Within r²SCAN on r²SCAN+rVV10 geometries, an O atom (in C2H5O; bonded to C, and to 3 Mo of the surface) of reacted SiMe3(OEt) (split into C3H9Si (on O) and C2H5O (on Mo)) on Mo(110) with half a monolayer of O adsorbed at three-fold hollows in a (2×1) pattern (coverage 0.89 per nm²) (remark: other products may be lower) is found to have a Q_Bader of O (ground state) of -1.16 e, a Bader charge on O in the core-hole state, including the charge of the hole of -0.75 e and a gain in QTAIM electron population of the adsorbate due to the core hole (exaggerates the charge transfer) of 0.49.